Calculated properties

## InGa2N3 (Cmc21), (100) surface, 9.9 Å film
PBE+D3(BJ) results
electron affinity: 4.78 eV

## zinc blende Si0.5Ge0.5(110) slab (F-43m), 13.9 Å thick hydrogen-passivated film
DFT (LDA) results
electron affinity: 3.74 eV

## θ-Al2O3(100) slab (C2/m), 5.7 Å thick film
WC results
electron affinity: 2.95 eV
observed: Al2O3 (phase not stated): electron affinity = 1.92 eV

## hexagonal MgSnN2(11-20) slab (P-6m2), 7.5 Å thick film
WC results
electron affinity: 4.50 eV

## WMoS4 (Pmmn), sheet, 1 layer
HSE06@PBE results
electron affinity: 3.61 eV

## rhombohedral ZnPtAs2(11-20) slab (R3m), 4.0 Å thick film
DFT (PBE) results
electron affinity: 4.48 eV

## tetragonal ordered Sn0.5Ge0.5O2(100) slab (I-4m2), 5.8 Å thick film
DFT (PBEsol) results
electron affinity: 5.18 eV

## Cd2PI (R3m), (11-20) surface, 4.3 Å film
DFT (r2SCAN) results
electron affinity: 3.23 eV

## monoclinic HfS3 (P21/m), ultrathin sheet, 1-layer slab
HSE06@PBE results
electron affinity: 4.44 eV

## MgCdSSe (P3m1), (11-20) surface, 6.3 Å film
DFT (PBE) results
electron affinity: 3.70 eV

## AlCl3, sheet
DFT (PBEsol) results
electron affinity: 2.30 eV

## rhombohedral InGaPAs(11-20) slab (R3m), 4.1 Å thick film
DFT (PBEsol) results
electron affinity: 3.70 eV

## B1 ZnO(110) slab, 9.0 Å thick film
DFT (r2SCAN) results
electron affinity: 4.83 eV
observed: ZnO (wurtzite, P63mc): electron affinity = 4.35 eV

## trigonal Al2NP(11-20) slab (P3m1), 6.9 Å thick film
hybrid DFT (HSE06) results
electron affinity: 3.34 eV

## trigonal HgTiN2(11-20) slab (P3m1), 5.1 Å thick film
AM05 results
electron affinity: 2.74 eV

## monoclinic LuVAs2Cl2 (Pm), ultrathin sheet, 1-layer slab
PBE+D3(BJ) results
remark: doubtful
electron affinity: 4.90 eV

## InI, (010) film, about 12 Å thick
DFT (r2SCAN) results
electron affinity: 3.09 eV

## rhombohedral GeBi2Te4 (R3m), ultrathin sheet, 1-layer slab
DFT (LDA) results
remark: doubtful
electron affinity: 5.01 eV

## ZrPt3Se8, ultrathin sheet
DFT (PBE) results
electron affinity: 4.94 eV

## tetragonal SnF4 (I4/mmm), ultrathin sheet, 2-layer stack
DFT (LDA) results
electron affinity: 7.24 eV

## monoclinic ordered GaP0.5As0.5(100) slab (C2/m), 19.7 Å thick film
DFT (PBE) results
electron affinity: 4.45 eV

## Ge4Si (C2/m), (001) surface, 16.5 Å film, hydrogen-capped
HSE06@PBE results
electron affinity: 3.49 eV

## ordered AlSe0.5S0.5, ultrathin sheet
DFT (PBEsol) results
electron affinity: 4.05 eV

## LiBC5, thin (010)-oriented layer, ~12 Å thick ({10-10} of the parent hexagonal lattice)
DFT (PBE) results
electron affinity: 4.95 eV